Cl-terminated Si(111) (one Cl per surface Si atom), one impact of a neutral 25 eV Ar atom, incident along the normal, aimed at a point 0.1 Å from the highest Si atom, on a line that passes 0.10 Å from Cl 2.1 Å above the top and 0.10 Å from Si at the top, slab at 0 K, depths below the host's highest atom, negative above it by r2SCAN molecular dynamics (remark: one trajectory, not a mean) => depth of the projectile (at 1.2 fs) -5.73 Å, depth of the projectile (at 7.1 fs) -5.08 Å, depth of the projectile (at 13 fs) -4.44 Å, depth of the projectile (at 19.3 fs) -3.79 Å, depth of the projectile (at 24.1 fs) -3.43 Å, depth of the projectile (at 39.1 fs) -3.28 Å